Simulation summary

* Sr₂N₂Cl (C2/c, monoclinic), (0 1 0) slab, 8.1 Å thick film: DFT (PBEsol) E_surf 0.70 J m⁻²
* FePdNi4 (C2/m), (100) surface, 7.5 Å film: DFT (PBEsol) E_surf 2.58 J m⁻²
* W₅Mo₄ (I4/mmm, tetragonal), (1 0 1) slab, 11.9 Å thick film: r2SCAN meta-GGA E_surf 3.78 J m⁻²
* Nb₂MnSi₂ (P4/mbm, tetragonal), (1 0 0) slab, 9.5 Å thick film: HSE06 hybrid DFT (remark: not the ground state; doubtful: it includes the strain energy of another functional's geometry) E_surf 2.68 J m⁻²
* Ba₂PdAu₆Si (R3̄m, rhombohedral), (101̄0) slab, 7.6 Å thick film: HSE06 hybrid DFT (remark: doubtful: it includes the strain energy of another functional's geometry) E_surf 0.67 J m⁻²
* Ag2Sn3Se8 (C2/m), (100) surface, 12.5 Å film: PET-MAD-S 1.6 (machine-learned potential) E_surf -0.04 J m⁻²
* CoPdSi (P4/nmm, tetragonal), (1 0 0) slab, 3.5 Å thick film: PET-OMat-S (machine-learned potential) E_surf 1.81 J m⁻²
* Cd4HgSTe4 (R3m), (11-20) surface, 9.0 Å film: PET-OMAD-S (machine-learned potential) E_surf 0.21 J m⁻²
* SrSeO4 (Cmcm), (001) surface, 11.3 Å film: DFT (PBEsol) E_surf 0.30 J m⁻²
* LiCaGaN₂ (P2₁/c, monoclinic), (0 1 0) slab, 13.8 Å thick film: PBEsol+D3(BJ) (remark: doubtful: it includes the strain energy of another functional's geometry) E_surf 1.98 J m⁻²
* Mg₂V₃O₈ (C2/m, monoclinic), (1 0 0) slab, 14.6 Å thick film: PET-OMat-S (machine-learned potential) E_surf 0.76 J m⁻²
* Cu5GaAl2 (I4/mmm), (100) surface, 4.2 Å film: r2SCAN meta-GGA E_surf 1.20 J m⁻²
* Hg4ZnSe4Te (Imm2), (010) surface, 8.7 Å film: DFT (PBEsol) E_surf 0.22 J m⁻²
* InMnF₃ (Ama2, orthorhombic), (1 0 0) slab, 4.1 Å thick film: BEEF-vdW (remark: not the ground state; doubtful: it includes the strain energy of another functional's geometry) E_surf 0.19 J m⁻²
* LaNi₂SnP (P4/nmm, tetragonal), (1 0 0) slab, 6.4 Å thick film: DFT-LDA (remark: doubtful: it includes the strain energy of another functional's geometry) E_surf 1.32 J m⁻²
* MgCdHg₂Te₄ (R3m, rhombohedral), (112̄0) slab, 11.5 Å thick film: rMS-RPBEl (remark: doubtful: it includes the strain energy of another functional's geometry) E_surf 0.13 J m⁻²
* K2MgGeS4 (C2), (100) surface, 7.1 Å film: r2SCAN+D3(BJ) E_surf 0.28 J m⁻²
* L12 TiCo₃, (3 1 1) slab, 5.3 Å thick film: r2SCAN meta-GGA (remark: doubtful) E_surf 2.61 J m⁻²
* ScZr4N4 (I4/m), (001) surface, 9.1 Å film: PET-MAD-S 1.6 (machine-learned potential) E_surf 1.70 J m⁻²
* TaNbMoP3 (Amm2), (010) surface, 4.9 Å film: HSE06 hybrid DFT (remark: doubtful: it includes the strain energy of another functional's geometry) E_surf 2.48 J m⁻²
* CaLaPdAu (F-43m), (110) surface, 5.1 Å film: DFT (PBEsol) E_surf 0.75 J m⁻²
* LaAg₂Al₂ (P4/nmm, tetragonal), (1 0 0) slab, 8.8 Å thick film: GAM (remark: doubtful: it includes the strain energy of another functional's geometry) E_surf 1.03 J m⁻²
* CsKPt2O4 (Amm2), (010) surface, 12.7 Å film: optPBE-vdW (remark: doubtful: it includes the strain energy of another functional's geometry) E_surf 0.25 J m⁻²
* KNaCu2Te2 (P-3m1), (11-20) surface, 4.4 Å film: MACE-MPA-0 (machine-learned potential) E_surf 0.35 J m⁻²